Computed values

IrNi3 [R-3m] by SevenNet-0 (machine-learned potential) (remark: without LO-TO splitting) → top zone-centre optical mode 286 cm^-1
Ni [Fm-3m, no. 225] by DFT (PBEsol) → ρ_calc 9.379 g/cc, average nearest-neighbor distance ⟨d_NN⟩ 2.449 Å, lattice constant a 3.464 Å, average distance from the Ni site to its 12 nearest neighbors 2.449 Å; vs expt.: density 8.908 g/cm³ (298 K), a = 3.524 Å (fcc)
Sr4ZrO6 [R-3c, no. 167] by DFT (PBEsol) → formation enthalpy -3.03 eV/atom
WMoS3Se [P3m1, no. 156], -2.4% strain applied along the [0001] axis by PBE+D3(BJ) → lattice constant a 3.186 Å, c-axis length 23.95 Å, ρ_calc 7.180 g/cc, average nearest-neighbor distance ⟨d_NN⟩ 2.423 Å, minimum first-shell distance around W 2.404 Å, longest W bond length in the first coordination shell 2.524 Å
SnWO5 [I4mm] by DFT (PBE) → lattice constant a 5.342 Å, c-axis length 9.378 Å, ρ_calc 4.746 g/cc, average nearest-neighbor distance ⟨d_NN⟩ 1.872 Å, minimum first-shell distance around Sn 2.002 Å, longest Sn bond length in the first coordination shell 2.025 Å
BaVSe3 [P6_3/mmc, no. 194], FM by DFT (PBEsol) → formation enthalpy -1.23 eV/atom
In3AlP4 [I2_12_12_1, no. 24] by DFT (PBE) (remark: doubtful: it includes the strain energy of another functional's geometry) → relative energy vs. P-4m2 ordering -5.946 meV/atom
MgHg3O4 [Pm, no. 6] by DFT (PBE) (remark: doubtful: it includes the strain energy of another functional's geometry) → formation enthalpy -0.68 eV/atom